Simulation summary

Calculations on a top Ca atom (originally bonded to 7 F) carrying 1 OCH3 (the surface has 1 F fewer) on CaF2(111) (simulation cell with a 1.52 nm² cross-section parallel to the surface) with r2SCAN+rVV10 yield an atomic charge of Ca from Bader analysis of 1.69 e, a net Bader charge of all ligands of -0.81 e, a Δz of the Ca atom (positive outward) of 0.00 Å, a bond length from the Ca atom to its nearest bonded surface atom of 2.34 Å and a CN of Ca to the surface (remaining bonds, excluding ligands) of 6.